First-principles data

compound & symmetry & system & method & remark & result \\
\hline
ferroelectric LiNbO3 & R3c & Pd on Nb's site & r²SCAN & this charge state isn't settled & nearest-neighbor Pd-O distance (charge state +7) 1.89 Å; Pd off-site displacement, q = +7 0.45 Å; nearest-neighbor Pd-O distance (charge state +6) 1.88 Å; Pd off-site displacement, q = +6 0.42 Å; nearest-neighbor Pd-O distance (charge state +5) 1.90 Å; Pd off-site displacement, q = +5 0.61 Å \\
reaction Mo(PhEt)2* → Mo(PhEt)* + PhEt* on Mo(321) precovered with 5.4 CO per nm² & - & 1.67 nm² cell, PhEt: ethylbenzene & RPBE//rev-vdW-DF2 & an adsorbate's ring lies on the surface, and has nearly left its metal & barrier height from the adsorbed reactant to the transition state 0.49 eV \\
[Sn(C$_2$H$_4$NO$_2$)(OH)$_4$]⁻(aq) & - & octahedral, singlet, ligand bound by 1 amine N and 1 carboxyl O; ligand, in any protonation state: glycinate & B3LYP-D4/C-PCM with no outer waters & - & r(Sn–O_carboxyl) 2.191 Å; Sn–N(amine) bond length 2.274 Å; shortest Sn–O(hydroxo) bond distance 2.045 Å; greatest tin–oxygen distance to coordinated OH⁻ 2.058 Å \\
amorphous InGaZnO$_4$ surface carrying 6.9 × 10¹⁴ OH/cm² & - & band of the antisymmetric W-F stretch of F bonded to W (one mode per cell) at the reacting site before the step O-H* + O-WF5* → (O)2WF4* + HF (earlier: WF6 binds at O-H and loses F as HF), A$_{cell}$ = 1.2 nm² & GGA-PBEsol & such values missed their lab check in r2SCAN+rVV10; one small patch, and a learned potential made the glass & harmonic frequency 584 cm⁻¹ \\
otherwise clean silicon(001)-2×1 with one germanium atom in the nearest like top site not bonded to the site & - & reaction SiH2Cl* → SiHCl* + H* (decomposition of an adsorbed fragment; the group's H moves to a surface Si atom that is three or more bonds from its site, and its Si atom bonds to a surface Ge atom that is two bonds from its site) at the two atoms of one dimer (Si-SiH2Cl and Si-Cl), lateral cell area of 2.36 nm² & transition-state theory on HSE06-D3(BJ)//r2SCAN+rVV10 & r2SCAN+rVV10 missed its lab check on barriers; a bare dimer is flat rather than buckled in some state; a spin crossing wasn't calculated; a structure isn't fully relaxed; the reference surface relaxed to a lower form & log₁₀ of the first-order rate constant for barrier crossing at 400 °C, in s⁻¹ 5.0; log₁₀ of the first-order rate constant for barrier crossing at 600 °C, in s⁻¹ 6.8; log₁₀ of the first-order rate constant for barrier crossing at 800 °C, in s⁻¹ 8.0; log₁₀ of the first-order rate constant for barrier crossing at 1000 °C, in s⁻¹ 8.8 \\
nickel monosilicide & No. 62 & $\mathrm{Cd_{i}}$ center & r²SCAN & not checked against measurements; it pushes an atom of Ni off its site & heat of solution of Cd from bulk cadmium 3.56 eV \\
3C-carborundum & - & $\mathrm{Au_{C}}$ center, +2 charge state with 1 unpaired e⁻ & r²SCAN & rough, as its electronic state depends on the k-points; its structure depends on the supercell's size & off-center displacement of Au 0.23 Å \\
θ-Al2O3 & C2/m & Pd migration by the interstitial mechanism, path: the lowest for long-range travel along one line, charge 0 & GGA-PBEsol & not checked against measurements & lowest principal value of the migration dipole tensor, P$_{saddle}$ − ⟨P$_{ground}$⟩ with the ground state averaged over its orientations (positive when it dilates the lattice) -2.8 eV; intermediate principal value of the saddle-point elastic dipole tensor relative to the orientation-averaged ground state (positive = expansive) -1.9 eV; highest principal value of the activation elastic dipole tensor (saddle point minus orientation-averaged ground state, positive for expansion) -0.5 eV \\
V_O + H near the Al$_2$O$_3$/Al$_{0.25}$Ga$_{0.75}$N(0001) interface & - & 0.8 Å into amorphous Al$_2$O$_3$ from interface 1 (Ga face, (0001), of Al$_{0.25}$Ga$_{0.75}$N) & TASK & one site in one model; a metastable level in HSE06; the passivant doesn't stay bonded at the defect; a nearby site is lower; a lower state of another sort isn't counted; the same calculation in HSE06 missed its lab check & E$_t$ − E$_v$ (+3/+2), Al$_{0.25}$Ga$_{0.75}$N 1.68 eV \\
La on Al's site with added H near the interface of amorphous Al2O3 on amorphous InGaZnO4 & - & 1.1 Å into the amorphous Al2O3 from interface 1 & r²SCAN & one site in one model; this method missed its lab check & r(O-H) at charge +1 0.977 Å; harmonic O-H stretching-mode wavenumber (q = +1) 3503 cm⁻¹; O-H stretch wavenumber with anharmonic correction, charge +1 3284 cm⁻¹; harmonic ν̃(O–D) for defect charge +1 2550 cm⁻¹; anharmonic ν(O-D), q = +1 2434 cm⁻¹ \\
gas-phase dissociative ionization e⁻ + Zr(OMe)4(OMe2) → Zr(OMe)3(OMe2)⁺ + OCH3 + 2 e⁻ & - & - & r2SCAN-D4//ωB97X-D3(BJ) & not checked against measurements & minimum energy thermochemically required for the reaction at 0 K 8.89 eV \\
hafnium zirconate & No. 7 & $\mathrm{Ga_{Hf}}$-$\mathrm{La_{Hf}}$, polar orthorhombic phase, Hf and Zr in alternate (001) planes, charge -2, atom: O with 1 Ga at 1.91 Å, 1 Zr at 2.04 Å and 1 La at 2.30 Å, 1.9 Å from the defect & HSE06 ΔSCF on r2SCAN geometries & such values missed their lab check & oxygen 1s core-electron binding energy minus its value at the same site in the defect-free lattice -0.53 eV; O 1s BE shift referenced to the mean over O sites in the pristine host -0.77 eV \\
amorphous Ga-Zn mixed oxide with a molar Ga-to-Zn ratio of 5:1 & - & O atom (bonded to 2 Ga and 2 Zn; 3.36 Å from the defect) at interstitial H (charge -1; as a hydroxyl; nearest metals Ga at 2.4 Å, Ga at 2.6 Å, Zn at 2.6 Å, Ga at 2.7 Å and Zn at 2.9 Å) & r²SCAN & such values missed their lab check; a learned potential made the glass; metals trap two of the electrons; includes a lasting rearrangement of the glass; the sign means little, as η is near 1 & ¹⁷O quadrupole coupling constant (C_Q) -2.91 MHz; quadrupolar asymmetry parameter η$_Q$ 0.90 \\
reaction Ni(CH2CHCH2)Cp(g) + 3 SiH4(g) → NiSi2(s) + CpH(g) + SiH3CH2CHCH2(g) + 4 H2(g) & - & - & r2SCAN+rVV10//rev-vdW-DF2 & this method missed its lab check, putting depositions too far uphill & reaction energy (electronic) -2.18 eV; Gibbs free energy of reaction at 200 °C and 1 bar partial pressure of each gas -3.28 eV; Gibbs free energy of reaction at 300 °C and 1 bar partial pressure of each gas -3.51 eV; Gibbs free energy of reaction at 400 °C and 1 bar partial pressure of each gas -3.74 eV \\
hafnium(IV) oxide & No. 29 & $\mathrm{Mg_{Hf}}$-$\mathrm{Ti_{Hf}}$, charge -1, spin 1/2, about C1 symmetry, nucleus: O with 1 Mg at 2.08 Å and 2 Hf at 2.24 to 2.25 Å, with the most spin & r2SCAN on HSE06 geometries & this charge is never the stable one; the electron may be partly the host's own & C$_Q$(¹⁷O) -12.8 MHz; site spin magnetisation (Voronoi-cell integration) 0.764 electrons \\
amorphous In-Zn mixed oxide with a molar In-to-Zn ratio of 1:5 & - & O atom (neighbours Zn at 1.96 Å (which has 4 O), Zn at 1.98 Å (4 O), Zn at 2.06 Å (5 O), In at 2.23 Å (6 O)), pristine structure from quench run 3 & HSE06 ΔSCF on r2SCAN geometries & not checked against measurements; a learned potential made the glass & oxygen 1s core-level binding energy minus its mean value in the film without defects -0.24 eV \\